Computed values

When gaseous YH(OiPr) (name: hydrido(isopropoxo)yttrium) is calculated with ωB97M-V//ωB97X-D3(BJ) (remark: not checked against measurements), the adiabatic ionization energy is 5.59 eV.
We ran ωB97M-V//ωB97X-D3(BJ) on gaseous Y(NH2)(NMe2) (name: amido(dimethylamido)yttrium) (remark: not checked against measurements) and found that its adiabatic ionization energy is 5.23 eV.
When gaseous NbCl4(OMe2) (name: tetrachloro(dimethyl ether)niobium) is calculated with ωB97M-V//ωB97X-D3(BJ) (remark: not checked against measurements), the adiabatic ionization energy is 7.49 eV.